Compound & Case & Method & Remark & Nuclear quadrupole coupling constant C_Q of ¹⁷O [MHz] \\
\hline
amorphous indium gallium zinc oxide with an atomic ratio of In:Ga:Zn = 1:4:1 & O atom (bonded to 2 Ga and 1 Zn; 2.56 Å from the defect) at interstitial H (charge +1; as a hydroxyl; nearest metals Ga at 2.2 Å, Zn at 2.4 Å, Ga at 2.7 Å, In at 2.8 Å and In at 2.9 Å) & HSE06 on r²SCAN geometries & such values missed their lab check; a learned potential made the glass & 3.89 \\
amorphous indium zinc oxide with an atomic In:Zn ratio of 5:1 & O atom (bonded to 3 In and 1 Zn; 3.77 Å from the defect) at an O vacancy (charge +2; the missing O was bonded to 1 In and 2 Zn; nearest metals Zn at 2.0 Å, Zn at 2.1 Å, In at 2.3 Å, Zn at 3.2 Å and In at 3.6 Å) & LAK on r²SCAN geometries & such values missed their lab check; a learned potential made the glass & -0.95 \\